First-principles data

Si(001)-(2×1):H surface with SB steps of the rebonded type, bare only at the reaction site, reaction B(CH3)3(g) → B(CH3)2* + CH3* (dissociative adsorption) at two neighbouring rebonded atoms at a step's foot (bare Si and bare Si), 4.73 nm² supercell; transition-state theory on rev-vdW-DF2//r2SCAN+rVV10 (remark: r2SCAN+rVV10 missed its lab check on barriers); log10 of the number of barrier crossings per second per free site from the gas at 1 Torr, 400 °C 3.7; log10 of the number of barrier crossings per second per free site from the gas at 1 Torr, 600 °C 2.9; log10 of the number of barrier crossings per second per free site from the gas at 1 Torr, 800 °C 2.5; log10 of the number of barrier crossings per second per free site from the gas at 1 Torr, 1000 °C 2.2; log₁₀ of the first-order rate constant for reaction from the adsorbed state, in s⁻¹, at 400 °C 10.4; log₁₀ of the first-order rate constant for reaction from the adsorbed state, in s⁻¹, at 600 °C 10.9